According to DFT (PBEsol), ReO2 (Pbcn) has a phonon-limited resistivity along the most conductive direction at 300 K, including spin-orbit coupling of 21.29 uOhm cm, a resistivity anisotropy ρ$_{max}$/ρ$_{min}$ with SOC of 1.50, an electrical resistivity due to phonon scattering at 77 K in the Ziman approximation, with spin-orbit interaction of 1.63 uOhm cm, a temperature coefficient of the phonon-limited resistivity at 300 K with spin-orbit coupling of 0.478 % per K, a Drude relaxation time at 300 K with spin-orbit coupling of 23.1 fs and a PBEsol plasma energy including spin-orbit coupling of 2.96 eV.

According to DFT (r2SCAN), Ge$_2$O$_3$F$_2$ (C2/c) has a mass per unit volume of 5.56 g/cm^3, an energy above the convex hull of competing phases of 50 meV per atom and a cohesive energy of 4.56 eV/atom.

At the Boltzmann equation in PET-MAD, on a structure that the potential relaxed and DFT didn't level, Be$_2$SiO$_4$ (I$\bar{4}$2d) (temperature: 300) shows a mean phonon thermal conductivity κ$_{ph}$ at 300 K from the Peierls-Boltzmann equation with a learned interatomic potential of 88.91 W m-1 K-1, a MLIP-BTE lattice thermal conductivity κ$_L$ in the best-conducting direction at 300 K of 89.83 W m-1 K-1, a lattice contribution to the thermal conductivity at 300 K, minimized over direction (Boltzmann equation, ML interatomic potential) of 87.06 W m-1 K-1, a lattice thermal conductivity anisotropy ratio κ$_{max}$/κ$_{min}$ at 300 K (BTE, machine-learned potential) of 1.03, an average isotopically pure lattice thermal conductivity at 300 K (BTE, machine-learning potential) of 90.12 W m-1 K-1 and a mean frequency-normalised phonon linewidth at 300 K from MLIP-based Boltzmann transport of 0.29 %.

According to DFT (PBEsol), ScWC$_2$ (I4$_1$/amd) has an elastic shear modulus of 206 GPa and a Young modulus of 497 GPa.

According to DFT (PBEsol), Rb20Ge5O4 (I222) (wavelength: 633, thickness: 10) has a lowest principal plasma energy of 1.08 eV, a second-largest principal plasma energy ħω_p as a fraction of the largest of 0.93, a transparency bandwidth above the lowest plasmon energy of 0.00 eV, a R(633 nm) of 19 %, a plasmonic quality factor −ε$_1$/ε$_2$ at 633 nm of 0.00 and a color coordinate L* of 43.

According to DFT (r2SCAN), Pt$_3$HfO$_8$ (P2/m) has a mean atomic volume of 12.2 A^3/atom.

According to DFT (r2SCAN), the (310) surface of Ti2GeO6 (Pnnm) has an IP of 7.90 eV.

According to r2SCAN+U, NaBiFeTaO$_6$ (R3) has a mean atomic volume of 12.3 A^3/atom.